When chalcopyrite AuInTe2 is calculated with r2SCAN with spin-orbit coupling, the signed inversion gap at the r2SCAN level (positive if normal, negative if inverted) is -0.51 eV.
We ran r2SCAN with spin-orbit coupling on Nb3Sb2Te5 (I-43m) and found that its signed inversion gap at the r2SCAN level (positive if normal, negative if inverted) is 1.27 eV.
We ran r2SCAN with spin-orbit coupling on Y2GaAs (Cmcm) and found that its signed inversion gap at the r2SCAN level (positive if normal, negative if inverted) is -2.22 eV.
We ran r2SCAN with spin-orbit coupling on Rb2In2As2O (P63/mmc) and found that its signed inversion gap at the r2SCAN level (positive if normal, negative if inverted) is 0.27 eV.